Simulation summary

monoclinic ZrTi2SSe5 [No. 8] / r²SCAN+D3(BJ) / mean distance from Ti to its 6 nearest neighbours: 2.542 Å
Mg3ZrTi2N6 [C2/m] / DFT-HSE06 / mean distance from Ti to its 6 nearest neighbours: 2.093 Å / mean distance from Zr to its 6 nearest neighbours: 2.172 Å
Ti2SnPtSe8 [P2/m] / r²SCAN+D3(BJ) / mean distance from Ti to its 6 nearest neighbours: 2.574 Å
triclinic Nb2TiSnS8 [No. 2] / r²SCAN+D3(BJ) / mean distance from Ti to its 6 nearest neighbours: 2.454 Å